DFT results

a single Zn adatom on bare Ge(100), with buckled dimers (p(2×2)) by r2SCAN+rVV10 → nearest-neighbor Ge distance at the saddle point of the minimum-barrier hop 2.65 Å, saddle-point height over the outermost atom of the clean surface, lowest-energy hopping path 1.04 Å, Bader charge at the saddle point of the lowest-barrier hop 0.23 e, adatom local spin magnetic moment, magnitude, by Hirshfeld analysis at the saddle of the minimum-barrier hop 0.00 Bohr magnetons